Simulation summary

uncovered (111) face of iridium, intact adsorbed CF3COOH, 0.98 nm⁻² coverage by r²SCAN on r²SCAN+rVV10 geometries → WF after adsorption 5.66 eV
bare (010) surface of NiSi (space group Pnma, b < a and b < c), intact adsorbed ZnMe2, 0.89 nm⁻² coverage by r²SCAN on r²SCAN+rVV10 geometries (remark: the thin slab distorts; the surface is metastable, as it has a lower form; at best metastable, as a reacted form is lower) → WF after adsorption 4.57 eV
bare W(110), intact adsorbed (2,4-dimethylpentadienyl)(ethylcyclopentadienyl)ruthenium, coverage 0.88 per nm² by r²SCAN on r²SCAN+rVV10 geometries (remark: partly dissociated, with a bond stretched by over 18%) → WF after adsorption 3.14 eV
bare TiN(100) surface, intact adsorbed EtCOOH, 0.86 nm⁻² coverage by r²SCAN on r²SCAN+rVV10 geometries (remark: at best metastable, as a reacted form is lower) → WF after adsorption 2.34 eV